| Formula | Symmetry | Method | Result |
|---|---|---|---|
| tetragonal Sc₄Ir₅In | P4/mmm, tetragonal | DFT-r2SCAN | mean Bader basin volume (Sc) 9.4 Å³; mean Bader basin volume (Ir) 22.9 Å³; mean Bader basin volume (In) 14.2 Å³ |
| CaMn5Cl12 | C2/m | r2SCAN+U+rVV10 | mean Bader basin volume (Ca) 12.7 Å³; mean Bader basin volume (Mn) 11.4 Å³; mean Bader basin volume (Cl) 29.4 Å³ |
| ScHfTaO6 | P42nm | DFT-r2SCAN | mean Bader basin volume (Sc) 8.4 Å³; mean Bader basin volume (Hf) 10.0 Å³; mean Bader basin volume (Ta) 9.0 Å³; mean Bader basin volume (O) 13.6 Å³ |
| AlPSe2S2 | P1 | r2SCAN+rVV10 | mean Bader basin volume (Al) 5.9 Å³; mean Bader basin volume (P) 12.6 Å³; mean Bader basin volume (Se) 32.7 Å³; mean Bader basin volume (S) 30.1 Å³ |
| monoclinic Fe₄Pd₅Pt₂ | C2/m, monoclinic | DFT-r2SCAN | mean Bader basin volume (Fe) 10.5 Å³; mean Bader basin volume (Pd) 15.7 Å³; mean Bader basin volume (Pt) 18.0 Å³ |
| Ca8P5Se | I-4 | DFT-r2SCAN | mean Bader basin volume (Ca) 14.2 Å³; mean Bader basin volume (P) 36.9 Å³; mean Bader basin volume (Se) 36.2 Å³ |
| tetragonal Fe₂Ni₉Al | P4/mmm, tetragonal | DFT-r2SCAN | mean Bader basin volume (Fe) 10.1 Å³; mean Bader basin volume (Ni) 11.7 Å³; mean Bader basin volume (Al) 5.1 Å³ |
| monoclinic Sr₃Sc₂ZrAs₆ | C2/m, monoclinic | r2SCAN+rVV10 | mean Bader basin volume (Sr) 19.1 Å³; mean Bader basin volume (Sc) 11.5 Å³; mean Bader basin volume (Zr) 14.7 Å³; mean Bader basin volume (As) 34.1 Å³ |
| triclinic VTe₄I | P1̄, triclinic | r2SCAN+rVV10 | mean Bader basin volume (V) 10.6 Å³; mean Bader basin volume (Te) 34.0 Å³; mean Bader basin volume (I) 42.3 Å³ |
| monoclinic ZrTi₂Se₄ | C2/m, monoclinic | DFT-r2SCAN | mean Bader basin volume (Zr) 14.4 Å³; mean Bader basin volume (Ti) 10.9 Å³; mean Bader basin volume (Se) 28.3 Å³ |
| monoclinic CdGa₂I₂Br₂ | C2/m, monoclinic | r2SCAN+rVV10 | mean Bader basin volume (Cd) 18.1 Å³; mean Bader basin volume (Ga) 23.7 Å³; mean Bader basin volume (I) 44.4 Å³; mean Bader basin volume (Br) 34.5 Å³ |
| tetragonal K₂TeCl₄ | I4/mmm, tetragonal | r2SCAN+rVV10 | mean Bader basin volume (K) 20.8 Å³; mean Bader basin volume (Te) 35.2 Å³; mean Bader basin volume (Cl) 32.6 Å³ |